First-principles data

GaPt2Ti2Sb in I-42d
functional: DFT (r2SCAN)
electron effective mass for density of states calculations: 1.1 m_e
effective density of states in the conduction band at 300 K: 3e+19 per cm³
energy separation between the two lowest conduction bands: 0.00 eV
hole effective mass: 1.5 m_e
hole density-of-states effective mass: 5.3 m_e
hole effective density of states (Nv) at 300 K: 3e+20 per cm³

FeMnMg30O32 in P4/mmm
functional: r2SCAN+U
average QTAIM atomic volume of Mg: 4.5 Å³
average QTAIM atomic volume of Mn: 9.0 Å³
average QTAIM atomic volume of Fe: 8.9 Å³
average QTAIM atomic volume of O: 14.0 Å³